1. Rh (space group Fm-3m), unsupported (110) film with a thickness of 0.67 nm, made, 5-atomic-layer slab, ordered N adsorption on the top side at a coverage of 9.8 × 10¹⁴ atoms/cm²: RPBE on rescaled r²SCAN geometries (remark: functionals differ widely on its moments) largest atomic magnetic moment 0.00 μB
2. Co (space group P6_3/mmc), freestanding nanowire (growth direction [0001], diameter 0.45 nm), 6 atoms/cell: r²SCAN on rescaled PBEsol geometries (remark: a lower magnetic state may have been missed) largest atomic magnetic moment 2.09 μB, net sum of the atomic magnetic moments (per 6-atom cell) 12.54 μB
3. TaN (space group P-6m2), free-standing 1.07 nm diameter [0001] nanowire, 24 atoms per repeat, as Ta12N12: RPBE on rescaled r²SCAN geometries (remark: functionals differ widely on its moments; another spin state competes) largest atomic magnetic moment 0.08 μB, lowest atomic magnetic moment (negative if opposed to the largest) -0.08 μB, net sum of the atomic magnetic moments (per 24-atom cell) 0.00 μB
4. RuAl (space group Pm-3m), unsupported (110) film with a thickness of 1.05 nm, made, 5-atomic-layer slab, ordered O adsorption on the top side at a coverage of 7.9 × 10¹⁴ atoms/cm²: RPBE on rescaled r²SCAN geometries (remark: functionals differ widely on its moments) largest atomic magnetic moment 0.00 μB
5. NbAs (space group I41md), free-standing 1.18 nm thick (001) film, 8 atomic layers, unlike faces with the top one Nb-terminated, with 8.3 H atoms/nm² adsorbed in an ordered layer on the top face: PBEsol on rescaled r²SCAN geometries (remark: functionals differ widely on its moments) largest atomic magnetic moment 0.00 μB
6. Ir (space group Fm-3m), free-standing 0.68 nm thick (110) film, 5 atomic layers, with 9.5 Cl atoms/nm² adsorbed in an ordered layer on the top face: r²SCAN (remark: magnetic here, unlike the bulk, perhaps spuriously; functionals differ widely on its moments) largest atomic magnetic moment 0.60 μB, lowest atomic magnetic moment (negative if opposed to the largest) 0.00 μB, net sum of the atomic magnetic moments (per 6-atom cell) 1.18 μB
7. TiAl (space group P4/mmm), unsupported (111) film with a thickness of 0.23 nm, made, 1 monolayer, Miller indices based on the 4-atom cell: PBEsol on rescaled r²SCAN geometries largest atomic magnetic moment 1.30 μB, lowest atomic magnetic moment (negative if opposed to the largest) 0.02 μB, net sum of the atomic magnetic moments (per 2-atom cell) 1.32 μB
8. Ru (space group P63/mmc), free-standing 1.22 nm diameter [0001] nanowire, 37 atoms per repeat: r²SCAN (remark: magnetic here, unlike the bulk, perhaps spuriously; functionals differ widely on its moments) largest atomic magnetic moment 1.23 μB, lowest atomic magnetic moment (negative if opposed to the largest) -1.20 μB, net sum of the atomic magnetic moments (per 37-atom cell) 2.34 μB
9. Os (space group P6_3/mmc), freestanding nanowire (growth direction [2-1-10], diameter 0.81 nm), 10 atoms/cell: RPBE on rescaled r²SCAN geometries (remark: functionals differ widely on its moments; its moments gain little, and may vanish with more k-points) largest atomic magnetic moment 0.00 μB